Simulation summary

Task: estimate the DD-RSH-CAM result for Bi on C's site in Si2CN4 [Aea2] (remark: this charge state isn't settled).
Answer: d_NN(Bi–N) at q = +1 2.07 Å, displacement of Bi from the lattice site in charge state +1 1.57 Å, d_NN(Bi–N) at q = 0 2.03 Å, displacement of Bi from the lattice site in charge state 0 1.14 Å, d_NN(Bi–N) at q = -1 1.98 Å and displacement of Bi from the lattice site in charge state -1 1.03 Å